First-principles data

SevenNet-l3i5 (machine-learned potential) gives Rb2NaCrI6 (P-3m1) a bulk modulus of 6 GPa.
r²SCAN gives Hf2CrNi (P4/mmm) (on the lattice of Hf2CrPt) a bulk modulus of 108 GPa.
PBEsol predicts that W2PdPtNi2 (P4mm) has a bulk modulus of 271 GPa.
SevenNet-l3i5 (machine-learned potential) gives CoPd3Ni4 (P4/mmm) a bulk modulus of 191 GPa.
PBEsol predicts that Hf5C4O (R-3m) (on the lattice of Ti5C4O) has a bulk modulus of 521 GPa.
PET-OMat-S (machine-learned potential) predicts that ordered Rb0.5Na0.5PbSb (P3m1) has a bulk modulus of 16 GPa.
HSE06 gives Ni2Al3 (P-3m1) (on the lattice of Rh2Al3) a bulk modulus of 82 GPa.
PBEsol predicts that VRuCoAg (Pmmm) (remark: doubtful) has a bulk modulus of 221 GPa.